Simulation summary

Calculations on AgCrCl6 [C2/m, #12] with r2SCAN+U+rVV10 yield an E_f of -0.82 eV atom⁻¹. Calculations on SrAu6Ga [R-3m, #166] with r2SCAN yield a spectral reflectance R(λ) at 450 nm of 60 %, a spectral reflectance R(λ) at 550 nm of 65 %, a spectral reflectance R(λ) at 633 nm of 65 % and a spectral reflectance R(λ) at 650 nm of 66 %. With r2SCAN, we obtain for Zr4Zn3Al [P4/mmm, #123] a mean Bader atomic volume of zirconium of 17.0 Å³, a mean Bader atomic volume of zinc of 19.7 Å³ and a mean Bader atomic volume of aluminum of 21.0 Å³. Calculations on CaN2 [C2/c, #15] with HSE06 yield a magnitude of the largest N magnetic moment within atomic spheres of 0.28 μ_B. Calculations on FrCaI3 [P63/mmc] with r2SCAN+rVV10 yield a convex hull distance ΔE_hull of 9 meV atom⁻¹, a mass density of 4.72 g cm⁻³ and a formation energy E_f calculated with spin–orbit coupling (SOC) of -1.806 eV atom⁻¹. With r2SCAN, we obtain for BaLaAu4 [P6/mmm, #191] (remark: metallic, and in good metals electrons carry most of the heat) a ratio of bulk modulus to shear modulus of 4.55, a speed of sound (longitudinal) of 2.68 km s⁻¹, a transverse acoustic velocity of 1.10 km s⁻¹, a mean sound velocity v_m of 1.25 km s⁻¹, a Debye temperature θ_D of 125 K and an amorphous limit of the lattice thermal conductivity of 0.31 W/(m K). Calculations on Ac3Cu2CoO9 [P-3m1, #164] with r2SCAN+U yield a net magnetization of 0.00 μB per atom. Calculations on TlMnCrSe3 [P21/m] with r2SCAN yield a V/N of 24.5 Å³ per atom. Calculations on Zr3Cu9Al2 [Immm, #71] with r2SCAN yield a maximum ρλ over the transport axes of 18.8 ×10⁻¹⁶ Ω m². Calculations on Sc2MgIr4Ga [P4/mmm] with r2SCAN yield a Sc-3d N(E_F) per eV per Sc atom of 0.32, an Ir-5d N(E_F) per eV per Ir atom of 0.21, a Ga-4s N(E_F) per eV per Ga atom of 0.025 and a Ga-4p N(E_F) per eV per Ga atom of 0.32. With HSE06, we obtain for OsGa2 [Fddd, #70] a theoretical direct gap E_g^dir of 1.58 eV, a theoretical band gap in the presence of spin-orbit coupling of 1.21 eV and a theoretical min. direct gap (incl. SOC) of 1.35 eV. With r2SCAN, we obtain for Ti3Ir2Ge3 [P-62m, #189] a net magnetization of 0.05 μB per atom.